First-principles data

B3LYP-D4/C-PCM run on intermediate 3 for the HF2⁻-mediated scission of the Sn–O bond in Sn(OH)3–OSn(OH)3 (model cluster for SnO2) in water, no further explicit waters, etchant at 1 mol/L, a path on which the metal first binds the new group; at this point: with the bond whole and a new group other than water on the metal finished: r(Sn–O_leaving) = 2.127 Å
B3LYP-D4/C-PCM run on intermediate 1 in the scission of the Sn-O bond of SnO2 (cluster model Sn(OH)3-OSn(OH)3) by the HF2⁻ anion in an aqueous medium, 2 further explicit waters, etchant at 1 mol/L, a path on which the metal first binds the new group; at this point: with the bond whole and a new group other than water on the metal finished: r(Sn–O_leaving) = 2.113 Å, tin–fluorine distance in the new bond = 2.015 Å, ∠(new ligand–central atom–leaving group) = 90 deg
B3LYP-D4/C-PCM run on first transition state (TS1) for HF2⁻ attack on Sn(OH)2F-OSn(OH)3 (a cluster representing SnO2) leading to Sn–O bond rupture in water, 3 further explicit waters, etchant at 1 mol/L, a path on which the metal first binds the new group; at this point: Sn-F forms and H transfer finished: r(Sn–O_leaving) = 2.123 Å, absolute value of the imaginary frequency = 57 cm^-1, bond-forming Sn–F distance = 3.156 Å, angle between the forming bond and the leaving-group bond = 91 deg